Calculated properties

When CrVO3 (space group R-3) is calculated with DFT-PBE, the shear modulus is 65 GPa and the Young's modulus is 177 GPa.

We ran DFT-r2SCAN on Na2SiO3 (space group Cmc21) and found that its shear modulus is 37.5 GPa and its Young's modulus is 95 GPa.